Simulation summary

When I_i in NiSi (nickel monosilicide) (Pnma) (host Si forced off its site and replaced there by I, exposed to 1 bar I2 gas, compound formation suppressed) is calculated with RPBE on rescaled r2SCAN geometries (remark: not checked against measurements; the lowest interstitial has a host atom off its site, which may take a high barrier to reach; the small cell strains the interstitial, raising its energy), the log₁₀ ceq (dissolved I atoms per host atom, T = 100 °C) is -93.6, the log₁₀ ceq (dissolved I atoms per host atom, T = 400 °C) is -54.0 and the log₁₀ ceq (dissolved I atoms per host atom, T = 800 °C) is -35.6.
When I_i in Pd (palladium) (Fm-3m) (HI and H2 partial pressures of 1 bar each, compound formation neglected) is calculated with RPBE on rescaled r2SCAN geometries (remark: not checked against measurements; run without spin, though r2SCAN would give the crystal moments; the small cell strains the interstitial, raising its energy), the log₁₀ ceq (dissolved I atoms per host atom, T = 100 °C) is -61.8, the log₁₀ ceq (dissolved I atoms per host atom, T = 400 °C) is -36.4 and the log₁₀ ceq (dissolved I atoms per host atom, T = 800 °C) is -24.4.
When I trapped at a vacancy in Ni (Fm-3m) (ferromagnetic, vacancies in equilibrium, under 1 bar of I2, if no compound forms) is calculated with PBEsol on rescaled RPBE geometries (remark: not checked against measurements), the log₁₀ ceq (dissolved I atoms per host atom, T = 100 °C) is -31.1, the log₁₀ ceq (dissolved I atoms per host atom, T = 400 °C) is -19.3 and the log₁₀ ceq (dissolved I atoms per host atom, T = 800 °C) is -13.8.
We ran PBEsol on rescaled r2SCAN geometries on I trapped at a vacancy in Mo (Im-3m) (vacancies in equilibrium, under 1 bar each of HI and H2, if no compound forms) (remark: not checked against measurements) and found that its log₁₀ ceq (dissolved I atoms per host atom, T = 100 °C) is -44.2, its log₁₀ ceq (dissolved I atoms per host atom, T = 400 °C) is -26.9 and its log₁₀ ceq (dissolved I atoms per host atom, T = 800 °C) is -18.8.